Calculated properties

Compound; System; Functional; Remark; Result
Ru at the Σ9 (114)[1-10] symmetric tilt grain boundary in fcc Rh; 0.82 solute atoms per nm²; RPBE; the same calculation in r2SCAN missed its lab check; minimum segregation energy over all sites, relative to the most stable bulk Rh site (negative if bound) -0.04 eV
pristine monoclinic ZrO₂(1̄11); "Cl atom (bonded to Ti, and to Zr of the surface; one of 3 alike) of intact adsorbed TiCl4, adsorbate coverage of 0.75 per nm²"; PBEsol ΔSCF on r2SCAN+rVV10 geometries; its lab check passed, but had no case like this; binding energy Eb of the chlorine 2p3/2 level with respect to the vacuum level of the surface without adsorbates (calibrated to one measured line) 204.05 eV